Q: What does PBEsol+DMFT give for K2RuF2Cl4 [C2/m, No. 12]?
A: The maximum long-time d-shell magnetic moment in the paramagnetic phase is 1.803 μ_B and the largest instantaneous d-shell magnetic moment is 2.131 μ_B.